compound & system & method & remark & result \\
\hline
isolated neutral Rb–Hf diatomic system & ΔE = E_pair − ΣE_atom, lowest electronic state identified & scalar-relativistic PBE0 & not checked against measurements; lacks spin-orbit coupling, which matters here & interaction energy (1.8 Å apart) 10.30 eV; interaction energy (2 Å apart) 5.018 eV; interaction energy (2.2 Å apart) 2.500 eV; interaction energy (2.4 Å apart) 1.240 eV; interaction energy (2.6 Å apart) 0.551 eV; interaction energy (2.8 Å apart) 0.157 eV \\
an isolated pair of neutral Rb and Ba atoms & lowest electronic state found, relative to the separate atoms & scalar-relativistic Hartree-Fock & not checked against measurements & interaction energy (0.35 Å apart) 8071.6 eV; interaction energy (0.4 Å apart) 5530.1 eV; interaction energy (0.45 Å apart) 3948.0 eV; interaction energy (0.5 Å apart) 2928.7 eV; interaction energy (0.6 Å apart) 1712.3 eV; interaction energy (0.7 Å apart) 1021.7 eV \\
isolated neutral Ni–Cs diatomic system & ΔE = E_pair − ΣE_atom, lowest electronic state identified & scalar-relativistic CCSD(T) & not checked against measurements & interaction energy (1.1 Å apart) 96.18 eV; interaction energy (1.2 Å apart) 60.05 eV; interaction energy (1.3 Å apart) 37.71 eV; interaction energy (1.4 Å apart) 23.54 eV; interaction energy (1.5 Å apart) 14.43 eV; interaction energy (1.6 Å apart) 8.569 eV \\
isolated neutral Kr–Ta diatomic system & ΔE = E_pair − ΣE_atom, lowest electronic state identified & scalar-relativistic CCSD(T) & not checked against measurements; lacks spin-orbit coupling, which matters here & interaction energy (1.8 Å apart) 9.692 eV; interaction energy (2 Å apart) 4.459 eV; interaction energy (2.2 Å apart) 2.049 eV; interaction energy (2.4 Å apart) 0.975 eV; interaction energy (2.6 Å apart) 0.506 eV; interaction energy (2.8 Å apart) 0.287 eV \\
isolated neutral Be–In diatomic system & ΔE = E_pair − ΣE_atom, lowest electronic state identified & scalar-relativistic MP2 & not checked against measurements & interaction energy (1.5 Å apart) 6.077 eV; interaction energy (1.6 Å apart) 4.139 eV; interaction energy (1.8 Å apart) 1.892 eV; interaction energy (2 Å apart) 0.856 eV; interaction energy (2.2 Å apart) 0.201 eV; interaction energy (2.4 Å apart) -0.148 eV \\
an isolated pair of neutral V and Tl atoms & lowest electronic state found, relative to the separate atoms & scalar-relativistic Hartree-Fock & not checked against measurements & interaction energy (0.7 Å apart) 768.8 eV; interaction energy (0.8 Å apart) 458.6 eV; interaction energy (0.9 Å apart) 286.7 eV \\
isolated neutral Ne–Hg diatomic system & ΔE = E_pair − ΣE_atom, lowest electronic state identified & scalar-relativistic MP2 & not checked against measurements & interaction energy (0.25 Å apart) 7694.6 eV; interaction energy (0.3 Å apart) 4936.6 eV; interaction energy (0.35 Å apart) 3325.8 eV; interaction energy (0.4 Å apart) 2332.4 eV; interaction energy (0.45 Å apart) 1678.6 eV; interaction energy (0.5 Å apart) 1227.8 eV \\
isolated neutral Pd–Lu diatomic system & ΔE = E_pair − ΣE_atom, lowest electronic state identified & scalar-relativistic CCSD(T) & not checked against measurements & interaction energy (0.45 Å apart) 5140.4 eV; interaction energy (0.9 Å apart) 366.3 eV; interaction energy (1 Å apart) 218.8 eV; interaction energy (1.1 Å apart) 133.1 eV; interaction energy (1.2 Å apart) 81.65 eV; interaction energy (1.3 Å apart) 49.93 eV \\
isolated neutral Ni–Tl diatomic system & ΔE = E_pair − ΣE_atom, lowest electronic state identified & scalar-relativistic r2SCAN & not checked against measurements & interaction energy (0.8 Å apart) 478.9 eV; interaction energy (0.9 Å apart) 294.0 eV \\
an isolated pair of neutral Li and Ba atoms & lowest electronic state found, relative to the separate atoms & scalar-relativistic ωB97M-V & not checked against measurements & interaction energy (0.1 Å apart) 11098.4 eV; interaction energy (0.125 Å apart) 7683.5 eV; interaction energy (0.15 Å apart) 5623.6 eV; interaction energy (0.2 Å apart) 3320.0 eV; interaction energy (0.25 Å apart) 2093.9 eV; interaction energy (0.3 Å apart) 1389.3 eV \\
an isolated pair of neutral Xe and W atoms & lowest electronic state found, relative to the separate atoms & scalar-relativistic Hartree-Fock & not checked against measurements & interaction energy (0.4 Å apart) 8543.8 eV; interaction energy (0.45 Å apart) 5918.7 eV; interaction energy (0.5 Å apart) 4241.4 eV; interaction energy (0.6 Å apart) 2342.8 eV; interaction energy (0.7 Å apart) 1354.5 eV; interaction energy (0.8 Å apart) 810.9 eV \\
an isolated pair of neutral Na and Zn atoms & lowest electronic state found, relative to the separate atoms & scalar-relativistic MP2 & not checked against measurements & interaction energy (0.45 Å apart) 894.6 eV; interaction energy (0.5 Å apart) 657.9 eV; interaction energy (0.6 Å apart) 378.8 eV; interaction energy (0.7 Å apart) 233.3 eV; interaction energy (0.8 Å apart) 144.1 eV; interaction energy (0.9 Å apart) 87.80 eV \\
isolated neutral Zn–Pt diatomic system & ΔE = E_pair − ΣE_atom, lowest electronic state identified & scalar-relativistic MP2 & not checked against measurements; lacks spin-orbit coupling, which matters here; less sure, as one determinant describes the pair poorly & interaction energy (2.2 Å apart) -1.718 eV \\
isolated neutral Be–Ir diatomic system & ΔE = E_pair − ΣE_atom, lowest electronic state identified & scalar-relativistic PBE0 & not checked against measurements & interaction energy (0.15 Å apart) 8965.4 eV; interaction energy (0.2 Å apart) 4941.4 eV; interaction energy (0.25 Å apart) 3016.5 eV; interaction energy (0.3 Å apart) 1976.9 eV; interaction energy (0.35 Å apart) 1347.3 eV; interaction energy (0.4 Å apart) 940.3 eV \\
isolated neutral Be–Rh diatomic system & ΔE = E_pair − ΣE_atom, lowest electronic state identified & scalar-relativistic LDA & not checked against measurements & interaction energy (0.125 Å apart) 8307.6 eV; interaction energy (0.15 Å apart) 6011.7 eV; interaction energy (0.2 Å apart) 3533.8 eV; interaction energy (0.25 Å apart) 2284.0 eV; interaction energy (0.3 Å apart) 1525.7 eV; interaction energy (0.35 Å apart) 1040.6 eV \\
isolated neutral As–I diatomic system & ΔE = E_pair − ΣE_atom, lowest electronic state identified & scalar-relativistic r2SCAN & not checked against measurements & interaction energy (0.7 Å apart) 855.6 eV; interaction energy (0.8 Å apart) 520.9 eV; interaction energy (0.9 Å apart) 320.7 eV; interaction energy (1 Å apart) 203.5 eV; interaction energy (1.1 Å apart) 133.3 eV; interaction energy (1.2 Å apart) 89.16 eV \\
an isolated pair of neutral F and V atoms & lowest electronic state found, relative to the separate atoms & scalar-relativistic ωB97M-V & not checked against measurements & interaction energy (0.9 Å apart) 46.09 eV; interaction energy (1 Å apart) 26.72 eV; interaction energy (1.1 Å apart) 14.12 eV; interaction energy (1.2 Å apart) 5.947 eV; interaction energy (1.3 Å apart) 0.849 eV; interaction energy (1.4 Å apart) -2.160 eV \\
isolated neutral Ge–Cd diatomic system & ΔE = E_pair − ΣE_atom, lowest electronic state identified & scalar-relativistic MP2 & not checked against measurements & interaction energy (0.7 Å apart) 718.4 eV; interaction energy (0.8 Å apart) 444.0 eV; interaction energy (0.9 Å apart) 280.4 eV; interaction energy (1 Å apart) 174.6 eV; interaction energy (1.1 Å apart) 108.5 eV; interaction energy (1.2 Å apart) 68.05 eV \\
isolated neutral Be–N diatomic system & ΔE = E_pair − ΣE_atom, lowest electronic state identified & scalar-relativistic r2SCAN & not checked against measurements & interaction energy (0.6 Å apart) 54.27 eV; interaction energy (0.7 Å apart) 35.09 eV; interaction energy (0.8 Å apart) 20.85 eV; interaction energy (0.9 Å apart) 10.95 eV; interaction energy (1 Å apart) 4.955 eV; interaction energy (1.1 Å apart) 1.564 eV \\
isolated neutral Cu–Sn diatomic system & ΔE = E_pair − ΣE_atom, lowest electronic state identified & scalar-relativistic LDA & not checked against measurements & interaction energy (0.7 Å apart) 662.3 eV; interaction energy (0.8 Å apart) 405.2 eV; interaction energy (0.9 Å apart) 254.2 eV; interaction energy (1 Å apart) 158.9 eV; interaction energy (1.1 Å apart) 97.93 eV; interaction energy (1.2 Å apart) 60.24 eV \\
isolated neutral C–Zn diatomic system & ΔE = E_pair − ΣE_atom, lowest electronic state identified & scalar-relativistic MP2 & not checked against measurements & interaction energy (0.9 Å apart) 43.16 eV; interaction energy (1 Å apart) 27.40 eV; interaction energy (1.1 Å apart) 17.24 eV; interaction energy (1.2 Å apart) 10.17 eV; interaction energy (1.3 Å apart) 5.653 eV; interaction energy (1.4 Å apart) 3.326 eV \\
isolated neutral Ne–Re diatomic system & ΔE = E_pair − ΣE_atom, lowest electronic state identified & scalar-relativistic ωB97M-V & not checked against measurements; lacks spin-orbit coupling, which matters here & interaction energy (0.9 Å apart) 125.1 eV; interaction energy (1 Å apart) 80.55 eV; interaction energy (1.1 Å apart) 52.47 eV; interaction energy (1.2 Å apart) 34.55 eV; interaction energy (1.3 Å apart) 22.50 eV; interaction energy (1.4 Å apart) 14.85 eV \\
isolated neutral Si–Rb diatomic system & ΔE = E_pair − ΣE_atom, lowest electronic state identified & scalar-relativistic Hartree-Fock & not checked against measurements & interaction energy (1.8 Å apart) 7.576 eV; interaction energy (2 Å apart) 4.399 eV; interaction energy (2.2 Å apart) 2.473 eV; interaction energy (2.4 Å apart) 0.828 eV; interaction energy (2.6 Å apart) -0.182 eV \\
isolated neutral Li–Cl diatomic system & ΔE = E_pair − ΣE_atom, lowest electronic state identified & scalar-relativistic r2SCAN & not checked against measurements & interaction energy (0.25 Å apart) 856.4 eV; interaction energy (0.3 Å apart) 597.6 eV; interaction energy (0.35 Å apart) 425.0 eV; interaction energy (0.4 Å apart) 306.5 eV; interaction energy (0.45 Å apart) 224.3 eV; interaction energy (0.5 Å apart) 166.7 eV \\
isolated neutral Ag–Ba diatomic system & ΔE = E_pair − ΣE_atom, lowest electronic state identified & scalar-relativistic LDA & not checked against measurements & interaction energy (1.4 Å apart) 46.46 eV; interaction energy (1.5 Å apart) 30.25 eV; interaction energy (1.6 Å apart) 19.60 eV; interaction energy (1.8 Å apart) 7.846 eV; interaction energy (2 Å apart) 2.457 eV; interaction energy (2.2 Å apart) -0.063 eV \\
an isolated pair of neutral Mg and Ar atoms & lowest electronic state found, relative to the separate atoms & scalar-relativistic PBE0 & not checked against measurements & interaction energy (0.4 Å apart) 1054.5 eV; interaction energy (0.45 Å apart) 784.4 eV; interaction energy (0.5 Å apart) 579.2 eV; interaction energy (0.6 Å apart) 332.3 eV; interaction energy (0.7 Å apart) 205.2 eV; interaction energy (0.8 Å apart) 135.5 eV \\
isolated neutral Li–Ge diatomic system & ΔE = E_pair − ΣE_atom, lowest electronic state identified & scalar-relativistic r2SCAN & not checked against measurements & interaction energy (1.3 Å apart) 6.904 eV; interaction energy (1.4 Å apart) 4.808 eV; interaction energy (1.5 Å apart) 2.866 eV; interaction energy (1.6 Å apart) 1.399 eV; interaction energy (1.8 Å apart) -0.464 eV; interaction energy (2 Å apart) -1.393 eV \\
an isolated pair of neutral S and V atoms & lowest electronic state found, relative to the separate atoms & scalar-relativistic LDA & not checked against measurements & interaction energy (0.2 Å apart) 7138.8 eV; interaction energy (0.25 Å apart) 4579.6 eV; interaction energy (0.3 Å apart) 3031.5 eV; interaction energy (0.35 Å apart) 2059.7 eV; interaction energy (0.4 Å apart) 1451.2 eV; interaction energy (0.45 Å apart) 1055.3 eV \\
an isolated pair of neutral Cr and Br atoms & lowest electronic state found, relative to the separate atoms & scalar-relativistic ωB97M-V & not checked against measurements & interaction energy (0.6 Å apart) 785.9 eV; interaction energy (0.7 Å apart) 477.1 eV; interaction energy (0.8 Å apart) 295.2 eV; interaction energy (0.9 Å apart) 183.2 eV; interaction energy (1 Å apart) 115.8 eV; interaction energy (1.1 Å apart) 74.22 eV \\
an isolated pair of neutral H and K atoms & lowest electronic state found, relative to the separate atoms & scalar-relativistic CCSD(T) & not checked against measurements & interaction energy (0.3 Å apart) 239.1 eV; interaction energy (0.35 Å apart) 174.4 eV; interaction energy (0.4 Å apart) 128.8 eV; interaction energy (0.45 Å apart) 96.08 eV; interaction energy (0.5 Å apart) 72.46 eV; interaction energy (0.6 Å apart) 42.86 eV \\
isolated neutral Ni–Xe diatomic system & ΔE = E_pair − ΣE_atom, lowest electronic state identified & scalar-relativistic ωB97M-V & not checked against measurements & interaction energy (1.3 Å apart) 39.89 eV; interaction energy (1.4 Å apart) 25.63 eV; interaction energy (1.5 Å apart) 16.41 eV; interaction energy (1.6 Å apart) 10.43 eV; interaction energy (1.8 Å apart) 4.101 eV; interaction energy (2 Å apart) 1.672 eV \\
isolated neutral Ca–Ni diatomic system & ΔE = E_pair − ΣE_atom, lowest electronic state identified & scalar-relativistic PBE0 & not checked against measurements & interaction energy (1.8 Å apart) -0.208 eV; interaction energy (2 Å apart) -0.699 eV \\